Formula; Symmetry; Case; Theory; Nearest-neighbor distance averaged over all atoms [Å]; Average Se-site bond length (4 nearest neighbors) [Å]
HgPbSe2; P-4m2; with the lattice vectors of HgPbS2; DFT-HSE06; 2.654; 2.715